Calculated properties

- Ba2AuP in R3m, no. 160, (11-20)-oriented surface, 11.4 Å thin film: BEEF-vdW electron affinity 2.45 eV
- La2PtAl6Si4 in R-3m, Ga substituting for Si (site 1 of 2), 1 in 16: r2SCAN+SOC density of states within about 0.4 eV of the Fermi level 0.253 states/eV per atom
- MgB2GeO6 in R-3, no. 148: DFT-PBEsol elastic constant C13 69.82 GPa, elastic constant C33 216.7 GPa, elastic constant C44 69.46 GPa, Poisson's ratio (Hill average) 0.242
- Cd6SnO8 in Fm-3m: DFT-PBEsol bulk modulus 127 GPa
- Ta2WV3C6 in C2/m, no. 12, point defect Ta_V^0 (site 2 of 2), supercell of 24 atoms: HSEsol density of states within about 0.4 eV of the Fermi level 0.309 states/eV per atom
- ordered Ge0.5Si2Sn0.5C2 in Cm, no. 8, point defect Ga_Ge, 1/5 substitution: DFT (r2SCAN) substitution energy -0.26 eV
- BaIr2Ga9 in P6/mmm, neutral Ba-on-Ir antisite, 24-atom cell, from the pure elements: vdW-DF (remark: doubtful: it includes the strain energy of another functional's geometry) defect formation energy 9.93 eV
- Ca2PtP, (010) film, about 9 Å thick (on the ordered crystal's own axes): vdW-DF3-opt1 work function 3.16 eV
- MgCr5Te6Se2 in R3m, no. 160: DFT-PBEsol volume 24.6 Å³/atom
- Fe2PdNi in I4/mmm, no. 139: DFT (r2SCAN) lowest optical phonon at the zone centre (negative if imaginary) 153.5 cm⁻¹
- Ca3STe2 in P6_3/mmc, no. 194, point defect V_S^0, 36 atoms per supercell, pure elements as reference: PET-OMAD-S (machine-learned potential) defect formation energy 4.48 eV
- CsCuS in Cmcm, no. 63, point defect V_Cu^0, supercell of 36 atoms: DFT (r2SCAN) (remark: doubtful) net spin moment of the cell 1 μB
- ordered Mg0.5Cd0.5Te in P1, no. 1, point defect Hg_Cd (site 1 of 2), 1/8 substitution: r2SCAN+D3(BJ) (remark: doubtful: it includes the strain energy of another functional's geometry) substitution energy 0.76 eV
- Fe2PtAl3 in P4/mmm, neutral Al vacancy (14-fold site), 24-atom cell: MN15-L (remark: doubtful) net spin moment of the cell 18.01 μB
- calcium orthostannate in Imma, no. 74, point defect Bi_Sn, 1/4 substitution: DFT-PBEsol (remark: doubtful) net spin moment of the cell 0.330 μB, largest spin moment on one atom 0.047 μB
- TaIrSi in Pnma, no. 62, (001)-oriented surface, 7.3 Å thin film: HSE12s (remark: doubtful: it includes the strain energy of another functional's geometry) surface energy 3.30 J/m2
- Ni3Pd2Ag3 in C2, no. 5: DFT (LDA) density of states within about 0.4 eV of the Fermi level 1.389 states/eV per atom, spin polarisation near the Fermi level -41.49 %, largest spin moment on one atom 0.476 μB
- ordered Mg0.5Cd0.5S0.75Se0.25 in Cm, no. 8: DFT-PBEsol (remark: without LO-TO splitting) top optical phonon 332 cm-1
- Hf2V2C3N in Pmmm, no. 47, point defect v_V^0 (next to 4 C and 2 N), 32 atoms per supercell, pure elements as reference: MS1 (remark: doubtful: it includes the strain energy of another functional's geometry) defect formation energy 3.35 eV
- Ag4Sn2Se5 in C2/m, no. 12: DFT (LDA) density of states within about 0.4 eV of the Fermi level 0.457 states/eV per atom
- Co2FeAl in Fm-3m: PBEsol+DMFT largest lasting moment of a d shell in the paramagnet 2.546 μB, largest instantaneous moment of a d shell 2.763 μB
- ordered Mo0.5W0.5Ru3Ge4 in R3, no. 146: DFT (LDA) density of states within about 0.4 eV of the Fermi level 0.618 states/eV per atom
- BeCd3S4 in I-42m, no. 121, (100)-oriented surface, 5.6 Å thin film: hybrid DFT (HSE06) electron affinity 4.96 eV
- thortveitite-type scandium pyrogermanate, point defect Cr_Ge, 1/6 substitution: hybrid DFT (HSE06) calculated widest gap near the Fermi level 3.864 eV, calculated gap between filled and empty levels 3.864 eV, net spin moment of the cell 2 μB, largest spin moment on one atom 1.668 μB